Si(SiH3)F2-SiH3 + HO2⁻ reaction in water (Si–Si bond oxidation, silicon cluster model), 1 extra explicit H2O, 1 M etchant, multistep oxidation
functional: ωB97M-V/SMD//B3LYP-D4
remark: this method missed its lab check; with so few waters the separated reactants lie too high, so the etchant seems too reactive
reactant-complex free energy at 25 °C, referenced to the free reactants: 17.7 kJ mol⁻¹
Gibbs free energy at 25 °C of adduct intermediate Int1 referenced to the infinitely separated reactants: 5.6 kJ mol⁻¹
Gibbs energy of the second transition state relative to the separated reactants, Si–O forms and Si–O breaks, 25 °C: 9.2 kJ mol⁻¹
second-intermediate Gibbs free energy relative to the reactant asymptote, bond whole, 25 °C: -6.6 kJ mol⁻¹
Gibbs energy of the third transition state relative to the separated reactants (Si-O forms and Si-O breaks, 25 °C): 2.6 kJ/mol
ΔG(INT3, adduct) vs. separated reactants at 25 °C: -59.0 kJ mol⁻¹

GaP (gallium monophosphide), tungsten substitutional on gallium (W_{Ga}), charge +1, spin 1, about Td symmetry, nucleus: P with 4 Ga at 2.35 to 2.37 Å, 4.54 Å from the atom with the most spin, mean of 12 alike
functional: PBEsol on HSE06 geometries
remark: the isotropic part lacks core polarization; in a test radical the isotropic part was over 25% off the all-electron value
A_iso(³¹P): 1.92 MHz
dipolar ³¹P hyperfine coupling T (A∥ = A_iso + 2T): -0.58 MHz

cubic yttrium sesquioxide, zirconium-oxygen pair (Zr_{Y}–O_{i}), charge 0, spin 1/2, on the Y site with 6 O at a mean 2.28 Å, about C1 symmetry, nucleus: Y with 7 O at 2.23 to 2.52 Å, 2.52 Å from the atom with the most spin
functional: DD-PBE0 on HSE06 geometries
remark: this charge is never the stable one
spin density integrated over the atom's Voronoi cell: 0.005 electrons

Si–Si bond breaking by F⁻ attack on Si(SiH3)F2-SiH3 in water (cluster model for Si), extra explicit waters: 6, etchant: 1 M, mechanism: associative
functional: r²SCAN-D4/SMD//B3LYP-D4
remark: this method missed its lab check
reactant-complex free energy at 25 °C, referenced to the free reactants: 15.2 kJ mol⁻¹
Gibbs energy of the first transition state relative to the separated reactants (Si-F forms and Si-O forms, 25 °C): 44.2 kJ/mol
Gibbs free energy at 25 °C of adduct intermediate Int1 referenced to the infinitely separated reactants: 8.6 kJ mol⁻¹
Gibbs energy change from the separated reactants to transition state 2 (Si–Si bond scission) at 25 °C: 46.4 kJ mol⁻¹
ΔG of the second intermediate vs. separated reactants (bond broken, new group bound to the center, 25 °C): 23.9 kJ mol⁻¹
relative Gibbs energy of the third transition state (hydrogen transfer, 25 °C, separated reactants = 0): 24.1 kJ mol⁻¹

SiO2(101) (α-cristobalite, 4.9 single silanols/nm²), band of the bend of OH bonded to Si (mixed with the Si-O stretch of OH bonded to Si; the lower in wavenumber of 2 such; 2 modes per cell) at the reacting site after the step Hf-O-H* + AlMe3 → Hf-O-AlMe2* + CH4 (earlier: HfCl4 binds at O-H and loses Cl as HCl, then H2O replaces the grafted group's Cl with OH, releasing HCl (three times)), 1.6 nm² per periodic cell
functional: rev-vdW-DF2
remark: such values missed their lab check in r2SCAN+rVV10; the product may have lower forms
intensity-weighted ⟨ν̃_harm⟩: 873 cm⁻¹

otherwise H-covered Si(110), loss peak (mostly the symmetric C-H stretch of CH3 bonded to Ge) in the infrared difference spectrum (after less before, reacting groups only, field normal to the surface, 20 cm-1 line width) of the step CH3* + H* → CH4(g) (at two bonded surface atoms (Ge-CH3 and Ge-H)), 1.3 nm² cell
functional: r²SCAN+rVV10
remark: not checked against measurements; the product may have lower forms
infrared (IR) absorption intensity lost per simulation cell, as for one line of the same height: 3.6 km/mol

a-In-Zn-O (cation ratio In:Zn = 5:1), O atom (bonded to 2 In and 2 Zn; 3.90 Å from the defect) at interstitial H (charge +1; as a hydroxyl; nearest metals Zn at 2.5 Å, In at 2.6 Å, In at 2.6 Å, In at 3.0 Å and Zn at 3.2 Å)
functional: r2SCAN meta-GGA
remark: not checked against measurements; a learned potential made the glass; without the cell's charged background, about 0.2 eV higher per unit of positive charge; with the core hole its sign may differ
initial-state O 1s core-level binding energy shift relative to the O average in the defect-free film: 0.58 eV
initial-state O 1s core-level binding energy shift relative to the same atom in the defect-free structure: -0.01 eV

4H-SiC (space group P63mc), B on C's site next to Ge on Si's site, 4H polytype, charge +1, spin 1, on the hexagonal site of Si and the quasi-cubic site of C, about C1 symmetry, nucleus: Si with 3 C at 1.87 to 1.89 Å and 1 B at 1.99 Å, 1.99 Å from the atom with the most spin
functional: HSE06 hybrid DFT
remark: the ground state is unsure; the isotropic part lacks core polarization
weakest principal silicon-29 hyperfine coupling: -10.5 MHz
²⁹Si principal hyperfine coupling constant (intermediate in magnitude): 16.7 MHz
silicon-29 hyperfine interaction along the principal axis of strongest coupling: 17.2 MHz